According to GGA-PBEsol, AgCuAl₃ (space group P3m1) has a calculated density of 5.242 g/cc, an average nearest-neighbor distance of 2.503 Å, an a of 4.217 Å, a cell parameter along the c axis of 5.190 Å and a mean distance between the silver site and the 11 closest atoms of 2.730 Å.